Simulation summary

(001)-oriented SnGeO<sub>4</sub> surface [P2<sub>1</sub>/c, No. 14], 5.1 Å slab by PBE => ⟨d<sub>NN</sub>⟩ 1.864 Å, z<sub>max</sub> − z<sub>min</sub> of the slab's atomic positions 4.341 Å, shortest interatomic distance 1.785 Å
Sb8Se5S7 [Pm], neutral H interstitial, 40-atom cell, from the pure elements by PBE+D3(BJ) => defect formation energy 0.8 eV
CoNi<sub>3</sub>Si<sub>8</sub> [Pmmm, No. 47], neutral B interstitial, 24 atoms per supercell, pure elements as reference by MACE-MPA-0 (machine-learned potential) => defect formation energy 3.0 eV
(100)-oriented theta-Al<sub>2</sub>Cu surface, 9.1 Å slab by PBE => ⟨d<sub>NN</sub>⟩ 2.487 Å, z<sub>max</sub> − z<sub>min</sub> of the slab's atomic positions 7.328 Å
α-cristobalite SiO2 [P43212], (100) surface, 7.6 Å film by PBE => E<sub>vac</sub> − E<sub>CBM</sub> 2.3 eV [expt.: SiO2 (amorphous): electron affinity 0.9 eV (300 K, approximate)]
Sr<sub>3</sub>CaCd<sub>4</sub>Br<sub>16</sub>, 2D slab by HSE06 => E<sub>vac</sub> − E<sub>CBM</sub> 3.8 eV
MoVS<sub>4</sub> [P-6m2, No. 187], neutral vanadium vacancy, 24 atoms per supercell, pure elements as reference by LDA (remark: doubtful: it includes the strain energy of another functional's geometry) => defect formation energy 5.4 eV
(110)-oriented rock-salt lanthanum monoselenide surface, 8.5 Å slab by LDA => N(E) within ~0.2 eV of E<sub>F</sub> 0.637 states/eV per atom
Sn<sub>2</sub>Ge<sub>2</sub>H, 2D slab by LDA => cell parameter a 4.259 Å, thickness excluding van der Waals radii 14.61 Å
TiTaSiGe [Cm, No. 8] by PET-OMat-S (machine-learned potential) (remark: without LO-TO splitting) => highest-frequency Γ mode without LO–TO splitting 398 cm⁻¹
Ti2Pt2GeSi [P-4m2], P substituting for Ge, 1 in 4 by optB88-vdW (remark: doubtful: it includes the strain energy of another functional's geometry) => ΔE<sub>sub</sub> 0.7 eV
HfPtS<sub>2</sub>Te<sub>2</sub> [Pm, No. 6] by PBE+D3(BJ) => average spacing between neighboring layers 6.014 Å
Li<sub>2</sub>CaGeO<sub>4</sub> (lithium calcium germanate) [I-42m, No. 121], (100) face, 5.1 Å slab by MACE-MPA-0 (machine-learned potential) => γ<sub>surf</sub> 0.9 J/m2
HfTi<sub>4</sub>Se<sub>10</sub> [P-3m1, No. 164], neutral Ti vacancy (site 1 of 2), 45-atom simulation cell by PBE+D3(BJ) => N(E) within ~0.4 eV of E<sub>F</sub> 0.416 states/eV per atom
Sn<sub>3</sub>S<sub>2</sub>Se<sub>4</sub> [R3, No. 146], 2D slab, layer number N = 1 by r²SCAN+D3(BJ) (remark: doubtful) => E<sub>vac</sub> − E<sub>CBM</sub> 5.3 eV
(110)-oriented TiIn surface [P4/mmm, No. 123], 8.4 Å slab by PBEsol => ⟨d<sub>NN</sub>⟩ 2.886 Å, z<sub>max</sub> − z<sub>min</sub> of the slab's atomic positions 6.577 Å, shortest interatomic distance 2.848 Å